monoclinic Ag1 Ga1 S3 Zn1(010) surface in Cm, t_film = 9.5 Å by HISS -> calculated band gap 3.4 eV